{"compound": "Mn4Se3Te", "space_group": "Pmm2", "method": "PBE", "longest distance from Mn to its first shell of neighbours [Å]": 3.237}
{"compound": "Mn2Ni4ZnGe", "space_group": "#12", "system": "uniaxial strain ε = -2.4% along [001]", "method": "PBEsol", "longest distance from Mn to its first shell of neighbours [Å]": 2.617, "mean transverse strain [%]": 0.981}
{"compound": "ZrTaMn", "space_group": "Imma", "method": "PBE", "longest distance from Mn to its first shell of neighbours [Å]": 3.219}
{"compound": "Mn3Fe2RuAs3", "space_group": "#38", "system": "uniaxial strain ε = -0.8% along [100]", "method": "PBE", "longest distance from Mn to its first shell of neighbours [Å]": 2.880, "mean transverse strain [%]": 0.353}
{"compound": "MnPtTe2", "space_group": "Pmma", "system": "+1% uniaxial strain along [100]", "method": "PBEsol", "longest distance from Mn to its first shell of neighbours [Å]": 2.785, "mean transverse strain [%]": -0.238}
{"compound": "MnCo2Ni", "space_group": "Pmma", "system": "+1% uniaxial strain along [010]", "method": "PBE", "longest distance from Mn to its first shell of neighbours [Å]": 2.526, "mean transverse strain [%]": -0.245}
{"compound": "MnFe2Co", "space_group": "#12", "system": "uniaxial strain ε = -2.4% along [100]", "method": "PBE", "longest distance from Mn to its first shell of neighbours [Å]": 2.475, "mean transverse strain [%]": 0.654}
{"compound": "RbVMnO6", "space_group": "#74", "method": "LDA", "longest distance from Mn to its first shell of neighbours [Å]": 1.776}